{"compound": "Sr3AsN", "space_group": "Pnma", "system": "(121) surface, ending in Sr (out of 4 Sr) over 3 Sr (out of 4 Sr) and Sr", "method": "r²SCAN+rVV10", "E_CBM − E_SS (lowest unoccupied surface state) [eV]": 1.02, "isotropic part of the surface stress tensor (positive for tension) [N/m]": 0.4}
{"compound": "Ba3O5SSc2", "space_group": "P4/mmm", "system": "(113) surface plane, half a plane of Sc2S termination above 2 O", "method": "r2SCAN", "E_CBM − E_SS (lowest unoccupied surface state) [eV]": 1.46, "isotropic part of the surface stress tensor (positive for tension) [N/m]": -0.3}
{"compound": "Ba3MnO9Sb2", "space_group": "C2/c", "system": "(001) surface plane, half a plane of Mn termination above O", "method": "r²SCAN+U", "E_CBM − E_SS (lowest unoccupied surface state) [eV]": 0.65, "isotropic part of the surface stress tensor (positive for tension) [N/m]": -1.0}
{"compound": "Cs4O4Pb", "space_group": "P2_1/c", "system": "(001) surface plane, 2 Cs termination above O", "method": "r²SCAN+rVV10", "E_CBM − E_SS (lowest unoccupied surface state) [eV]": 0.11, "isotropic part of the surface stress tensor (positive for tension) [N/m]": 0.5}